First-principles data

Task: estimate the DFT-PBEsol result for fcc nickel.
Answer: bulk modulus 231 GPa
In the lab, it shows a bulk modulus of 188 GPa (fcc, 0 K).

Task: estimate the DFT-r2SCAN result for cubic OsO3 (osmium(VI) oxide) (Pm-3m, cubic).
Answer: bulk modulus 257 GPa

Q: What does PET-OMat-S (machine-learned potential) give for trigonal PdNi3 (P-3m1, trigonal)?
A: The bulk modulus is 188 GPa.

Q: What does DFT-PBE give for MgScS2I (I-4m2)?
A: The bulk modulus is 49 GPa.

Q: What does Stillinger-Weber (force field) give for monoclinic Cd6S3Se2Te (Cm, monoclinic)?
A: The bulk modulus is 55 GPa.

Q: What does DFT-PBEsol give for B2 LuMg?
A: The bulk modulus is 47 GPa.

Q: What does r2SCAN+D4 give for CuPt-ordered GaAlAs2 (R3m)?
A: The bulk modulus is 76 GPa.

Q: What does DFT-PBEsol give for face-centered cubic iridium?
A: The bulk modulus is 389 GPa.
In experiments on Ir (Fm-3m), the bulk modulus is 355 GPa (fcc).

Q: What does PET-OMAD-S+D3(BJ) (machine-learned potential) give for zinc blende aluminium phosphide (F-43m, cubic)?
A: The bulk modulus is 88 GPa.
Measurements on it find a bulk modulus of 95 GPa.

Q: What does DFT-PBE give for BaPb2Bi2 (P-3m1)?
A: The bulk modulus is 23 GPa.

Task: estimate the EAM (force field) result for Pd3Au5 (P4mm).
Answer: bulk modulus 175 GPa

Q: What does DFT-PBE give for In2PSb (P-4m2)?
A: The bulk modulus is 46 GPa.

Task: estimate the DFT-PBE result for cubic K2NiF6 (potassium hexafluoronickelate) (Fm-3m, cubic).
Answer: bulk modulus 20 GPa

Task: estimate the DFT-PBE result for fcc elemental silver.
Answer: bulk modulus 91 GPa
Experiment gives it a bulk modulus of 103.6 GPa.

Q: What does PET-OMat-S (machine-learned potential) give for orthorhombic CoScH2 (Pmmm, orthorhombic)?
A: The bulk modulus is 110 GPa.

Q: What does EAM (force field) give for Fe2CoPt (Immm)?
A: The bulk modulus is 247 GPa.